Simulation summary

r²SCAN run on CdBaOPo (space group P6_3mc, No. 186) finished: hole effective mass mh* harmonically averaged over directions = 0.260 mₑ
DFT-LDA run on Al2MgSe4 (space group Cccm, No. 66) finished: hole effective mass mh* harmonically averaged over directions = 0.732 mₑ
r²SCAN run on RbCuS (space group P63/mmc) finished: hole effective mass mh* harmonically averaged over directions = 0.319 mₑ
GGA-PBEsol run on CdHgZn4Te6 (space group P3m1) finished: hole effective mass mh* harmonically averaged over directions = 0.165 mₑ, modulus of rigidity (Hill average) = 19.05 GPa, Young's modulus (Voigt–Reuss–Hill average) = 50.24 GPa, elastic tensor component C11 = 71.72 GPa, elastic tensor component C12 = 34.77 GPa
DFT-LDA run on CsBrI2 (space group R-3m, No. 166) (remark: doubtful) finished: hole effective mass mh* harmonically averaged over directions = 1.650 mₑ
GGA-PBEsol run on AcLaLi4Cs2As4 (space group C2/m, No. 12) finished: hole effective mass mh* harmonically averaged over directions = 0.355 mₑ, modulus of rigidity (Hill average) = 21.29 GPa, Young's modulus (Voigt–Reuss–Hill average) = 51.86 GPa, max. Γ phonon freq. (computed cell) = 382.2 cm-1, VRH Poisson's ratio = 0.218, vL (polycrystal) = 3.475 km s⁻¹
GGA-PBEsol run on Bi2Zn3Ca3SbH3 (space group R3, No. 146) finished: hole effective mass mh* harmonically averaged over directions = 0.123 mₑ, modulus of rigidity (Hill average) = 29.19 GPa, Young's modulus (Voigt–Reuss–Hill average) = 72.71 GPa, max. Γ phonon freq. (computed cell) = 1348 cm-1, mixing enthalpy with respect to P3m1 CaZnSbH and P3m1 CaZnBiH = 0.982 meV per atom, VRH Poisson's ratio = 0.245
GGA-PBEsol run on SrGeSn2O6 (space group Imm2, No. 44) finished: hole effective mass mh* harmonically averaged over directions = 1.757 mₑ, modulus of rigidity (Hill average) = 64.41 GPa, Young's modulus (Voigt–Reuss–Hill average) = 164.8 GPa, VRH Poisson's ratio = 0.279, vL (polycrystal) = 5.774 km s⁻¹
r2SCAN+D3(BJ) run on ordered AlP0.25As0.75 (space group P-4m2, No. 115) finished: hole effective mass mh* harmonically averaged over directions = 0.290 mₑ
GGA-PBEsol run on Mg2AlIn3Se8 (space group R-3m) finished: hole effective mass mh* harmonically averaged over directions = 0.567 mₑ, modulus of rigidity (Hill average) = 20.34 GPa, Young's modulus (Voigt–Reuss–Hill average) = 54.72 GPa, max. Γ phonon freq. (computed cell) = 292.0 cm-1, mixing enthalpy with respect to Fd-3m MgAl2Se4 and Fd-3m MgIn2Se4 = 8.244 meV per atom, VRH Poisson's ratio = 0.345
GGA-PBEsol run on ZrCaCl6 (space group Fm-3m, No. 225) (remark: doubtful) finished: hole effective mass mh* harmonically averaged over directions = 1.867 mₑ
r2SCAN+D3(BJ)-ATM run on K5RbOTe2 (space group I4mm) finished: hole effective mass mh* harmonically averaged over directions = 0.757 mₑ, max. Γ phonon freq. (computed cell) = 338.4 cm-1, mixing enthalpy with respect to Fm-3m Rb6OTe2 and Fm-3m K6OTe2 = 2.594 meV per atom
BEEF-vdW run on Cs2CaH2F2 (space group I4/mmm) finished: hole effective mass mh* harmonically averaged over directions = 1.582 mₑ, modulus of rigidity (Hill average) = 12.22 GPa, Young's modulus (Voigt–Reuss–Hill average) = 30.50 GPa, elastic tensor component C11 = 50.57 GPa, elastic tensor component C12 = 13.62 GPa
r²SCAN run on K2MgHfTe4 (space group I-42m) finished: hole effective mass mh* harmonically averaged over directions = 0.851 mₑ
GGA-PBEsol run on Ba4SSe3 (space group P4/mmm) finished: hole effective mass mh* harmonically averaged over directions = 0.487 mₑ, modulus of rigidity (Hill average) = 23.48 GPa, Young's modulus (Voigt–Reuss–Hill average) = 59.29 GPa, elastic tensor component C11 = 71.03 GPa, elastic tensor component C12 = 39.06 GPa
DFT-LDA run on BaWS4 (space group I41/a) finished: hole effective mass mh* harmonically averaged over directions = 1.147 mₑ
SCAN+rVV10 run on KH2I (space group P21/m) finished: hole effective mass mh* harmonically averaged over directions = 1.388 mₑ
r2SCAN+SOC run on HgCPN (space group P2_1/m, No. 11) finished: hole effective mass mh* harmonically averaged over directions = 0.847 mₑ
TASK run on BeHg3S4 (space group I-42m) finished: hole effective mass mh* harmonically averaged over directions = 0.320 mₑ
DFT-LDA run on Ga2CS (space group P-4m2, No. 115) finished: hole effective mass mh* harmonically averaged over directions = 0.310 mₑ
DFT-LDA run on KCsAs2O4 (space group C2, No. 5) finished: hole effective mass mh* harmonically averaged over directions = 2.226 mₑ
vdW-DF2 run on LiCsSO4 (space group F-43m, No. 216) (remark: doubtful) finished: hole effective mass mh* harmonically averaged over directions = 2.997 mₑ
r²SCAN run on TiHf2GeC4 (space group P3m1, No. 156) (remark: doubtful: two programs disagree under PBEsol) finished: hole effective mass mh* harmonically averaged over directions = 1.337 mₑ
WC run on MgGeP2O8 (space group C2/m) (remark: doubtful) finished: hole effective mass mh* harmonically averaged over directions = 1.803 mₑ
GGA-PBEsol run on KCsO (space group P4/nmm) (remark: doubtful: two programs disagree under PBEsol) finished: hole effective mass mh* harmonically averaged over directions = 5.464 mₑ, elastic tensor component C11 = 25.65 GPa, elastic tensor component C44 = -432.8 GPa
r2SCAN+D4 run on NaZnCdAlSe3S (space group P1) (remark: doubtful) finished: hole effective mass mh* harmonically averaged over directions = 0.474 mₑ
BEEF-vdW run on BiCa4TeSBr (space group I-4m2, No. 119) (remark: doubtful) finished: hole effective mass mh* harmonically averaged over directions = 0.503 mₑ
GGA-PBEsol run on AgAsF4 (space group P4/mmm) (remark: doubtful) finished: hole effective mass mh* harmonically averaged over directions = 6.087 mₑ
optB88-vdW run on BAl3P3As (space group Pm) finished: hole effective mass mh* harmonically averaged over directions = 0.358 mₑ
revTPSS run on In2Ba3O5Se (space group P4/mmm, No. 123) finished: hole effective mass mh* harmonically averaged over directions = 0.754 mₑ
SCAN run on Na2FrAsS4 (space group I-42m, No. 121) finished: hole effective mass mh* harmonically averaged over directions = 1.384 mₑ
r²SCAN run on GaInZnTe2Se2 (space group C2, No. 5) finished: hole effective mass mh* harmonically averaged over directions = 0.244 mₑ, max. Γ phonon freq. (computed cell) = 224.4 cm-1, mixing enthalpy with respect to C2 ZnIn2Te2Se2 and C2 ZnGa2Te2Se2 = 8.334 meV per atom